Simulation summary

According to DFT (PBEsol), monoclinic Si6GeCSn4 (C2) has a volumetric mass density of 4.494 g cm⁻³, a mean NN distance of 2.325 angstrom, an a-axis length of 5.649 angstrom, a lattice parameter b of 16.84 angstrom, a c lattice constant of 5.654 angstrom and a conventional unit cell angle β of 90.30 deg.

At the DFT (PBE) level, cubic Ga4P3N (P-43m) shows a volumetric mass density of 4.377 g cm⁻³, a mean NN distance of 2.185 angstrom, a mean N–neighbor distance (4 nearest neighbors) of 2.083 angstrom and a mean P–neighbor distance (4 nearest neighbors) of 2.356 angstrom.

At the DFT (PBEsol) level, orthorhombic CsRbSnIBr5 (Imm2) shows a volumetric mass density of 4.439 g cm⁻³, a mean NN distance of 2.919 angstrom, an a-axis length of 7.686 angstrom, a lattice parameter b of 7.760 angstrom, a c lattice constant of 10.83 angstrom and a mean nearest-neighbor distance d_NN(I) of 2.834 angstrom.

According to DFT (PBEsol), Al2GaB3N6 (Cm) has a volumetric mass density of 4.000 g cm⁻³, a mean NN distance of 1.642 angstrom, an a-axis length of 4.946 angstrom, a lattice parameter b of 8.566 angstrom, a c lattice constant of 4.987 angstrom and a conventional unit cell angle β of 109.3 deg.